Simulation summary

Calculations on Pt2Al3 (space group P-3m1) (-0.8% biaxial strain in the (0001) plane) with MACE-MPA-0 (machine-learned potential) yield an average volume per atom of 16 Å³/atom.
Calculations on MoW2NbS8 (space group No. 156) with GFN1-xTB (tight binding) (remark: without LO-TO splitting) yield a highest-frequency Γ mode without LO–TO splitting of 445 cm^-1.
With AM05, we obtain for ordered AlP0.5As0.5 (space group No. 8) a formation enthalpy of -0.5 eV atom⁻¹.
Calculations on SiO2 (silicon(IV) oxide) (space group No. 15) with GGA-PBE yield a length of lattice vector a of 8.951 Å, a b-axis lattice constant of 5.002 Å, a cell length c of 8.983 Å, a ρ of 2.141 g cm⁻³, a mean distance to the closest neighbouring atom of 1.631 Å and an angle between the a and c axes of the conventional cell of 112.0 deg. When SiO2 (hexagonal quartz-like) is measured, the density is 2.65 g/cm³.
Calculations on Co9NbTaTi (space group No. 99) with GGA-PBEsol yield a DOS within ~0.4 eV of E_F of 1.239 states/eV per atom.
Calculations on FeNdSi (space group No. 129) (-4.5% biaxial strain in (001), no Poisson relaxation) with WC (remark: doubtful) yield a computed band gap of 0.0 eV.
With MACE-MPA-0 (machine-learned potential), we obtain for WTa (space group No. 166) an average volume per atom of 17 Å³/atom.
Calculations on ordered AlP0.25As0.75 (space group No. 25) with GGA-PBE yield a lowest zone-centre optic mode frequency (negative when imaginary) of 87.04 cm^-1.
With MACE-MPA-0 (machine-learned potential), we obtain for Ni3PtCo3Fe (space group No. 115) (remark: without LO-TO splitting) a highest-frequency Γ mode without LO–TO splitting of 240 cm^-1.
With GGA-PBEsol, we obtain for InSc3Al2N6 (space group Cm) a ρ of 4.377 g cm⁻³, a mean distance to the closest neighbouring atom of 2.028 Å, a length of lattice vector a of 10.83 Å, a b-axis lattice constant of 3.544 Å, a cell length c of 7.665 Å and an angle between the a and c axes of the conventional cell of 90.24 deg.
With GGA-PBEsol, we obtain for 24R-carborundum (space group No. 160) (under biaxial strain of +1.5% in the (0001) plane) a total energy per atom referenced to zero strain of 8.289 meV/atom and an average in-plane stress (tensile positive) of 8.385 GPa.
Calculations on ordered Nb0.75Ta0.25O2 (space group No. 21) (+2% biaxial strain in (100), no Poisson relaxation) with r²SCAN yield an average in-plane stress (tensile positive) of 6.424 GPa.
With LDA, we obtain for SbBP2 (space group P3m1) a DOS within ~0.2 eV of E_F of 0.244 states/eV per atom and an average band velocity magnitude at E_F of 11.88 10⁵ m/s.
With PET-OMAD-S (machine-learned potential), we obtain for K3ClBr2 (space group P3m1) (P3m1 order with 31% unlike pairs) a formation enthalpy of -1.9 eV atom⁻¹.
Calculations on Pb2HfNbO6 (space group Fm-3m) with r²SCAN yield a ρ of 9.491 g cm⁻³, a mean distance to the closest neighbouring atom of 2.198 Å, a length of lattice vector a of 8.179 Å and a mean Nb-site bond distance (CN = 6) of 2.017 Å.
With r²SCAN, we obtain for AlInTi6C2 (space group No. 123) a formation enthalpy of -0.7 eV atom⁻¹.